Computed values

When Mg2 O1 (Fd$\bar{3}$m) is calculated with r2SCAN meta-GGA, the theoretical density is 2.67 g/cc, the energy above the lowest-energy combination of other phases is 281 meV per atom, the cohesive energy is 3.79 eV per atom and the DOS at E$_{F}$ is 0.03 per eV per atom.